{"compound": "h-BN", "space_group": "P63/mmc", "system": "vacancy of B next to a vacancy of N, at the measured lattice, charge -1, spin 1/2, about C2v symmetry, nucleus: B with 3 N at 1.44 to 1.47 Å, 2.87 Å from the atom with the most spin, mean of 2 alike", "method": "DD-PBE0 on HSE06 geometries", "isotropic ¹¹B hyperfine coupling a [MHz]": -1.42, "axial ¹¹B hyperfine coupling b (A∥ = a + 2b) [MHz]": 0.71, "quadrupole coupling eQVzz/h of ¹¹B [MHz]": 3.65, "net spin on the atom (in its Voronoi cell) [electrons]": -0.002}
{"compound": "alpha-quartz SiO2", "space_group": "P3221", "system": "B on Si's site next to Mg on Si's site, charge 0, spin 1/2, about C1 symmetry, nucleus: B with 3 O at 1.35 to 1.38 Å, part of the defect, 3.04 Å from the atom with the most spin", "method": "HSE06", "remark": "in a test radical the isotropic part was over 25% off the all-electron value", "isotropic ¹¹B hyperfine coupling a [MHz]": -0.09, "axial ¹¹B hyperfine coupling b (A∥ = a + 2b) [MHz]": 0.71}
{"compound": "4H-SiC", "space_group": "P6₃mc", "system": "B interstitial, 4H polytype, charge 0, spin 1/2, about Cs symmetry, nucleus: B with 1 C at 1.39 Å and 2 Si at 1.87 to 1.90 Å, part of the defect, 1.39 Å from the atom with the most spin", "method": "DD-PBE0 on HSE06 geometries", "remark": "this charge is never the stable one", "isotropic ¹¹B hyperfine coupling a [MHz]": -18.7, "axial ¹¹B hyperfine coupling b (A∥ = a + 2b) [MHz]": 7.21, "quadrupole coupling eQVzz/h of ¹¹B [MHz]": 5.35, "net spin on the atom (in its Voronoi cell) [electrons]": 0.073}
{"compound": "beta-Si₃N₄", "system": "Si-site B, charge 0, spin 1/2, about Cs symmetry, nucleus: B with 4 N at 1.57 to 1.74 Å, part of the defect, 1.74 Å from the atom with the most spin", "method": "HSE06", "remark": "in a test radical the isotropic part was over 25% off the all-electron value", "isotropic ¹¹B hyperfine coupling a [MHz]": -13.3, "axial ¹¹B hyperfine coupling b (A∥ = a + 2b) [MHz]": 1.63}
{"compound": "wurtzite GaN", "space_group": "P63mc", "system": "B on Ga's site next to interstitial N, charge 0, spin 1/2, about Cs symmetry, nucleus: B with 4 N at 1.50 to 1.65 Å, part of the defect, 1.5 Å from the atom with the most spin", "method": "PBEsol on HSE06 geometries", "isotropic ¹¹B hyperfine coupling a [MHz]": -13.6, "axial ¹¹B hyperfine coupling b (A∥ = a + 2b) [MHz]": 2.46, "quadrupole coupling eQVzz/h of ¹¹B [MHz]": -0.54, "net spin on the atom (in its Voronoi cell) [electrons]": 0.005}
{"compound": "Si", "system": "complex of a Fe interstitial and a substitutional B impurity, charge +1, spin 2, about Cs symmetry, nucleus: B with 4 Si at 2.10 to 2.17 Å and 1 Fe at 2.17 Å, part of the defect, 2.17 Å from the atom with the most spin", "method": "DD-PBE0 on HSE06 geometries", "isotropic ¹¹B hyperfine coupling a [MHz]": -4.13, "axial ¹¹B hyperfine coupling b (A∥ = a + 2b) [MHz]": 0.49, "quadrupole coupling eQVzz/h of ¹¹B [MHz]": -0.60, "net spin on the atom (in its Voronoi cell) [electrons]": 0.080}